Simulation summary

compound, theory, ideal work of separation (W_sep) [J/m²], minimum interfacial distance [Å], dipole-induced potential shift at the interface [eV]
InP(110) covered by SrBi₂O₄(100), r2SCAN+rVV10, 0.643, 2.24, -1.95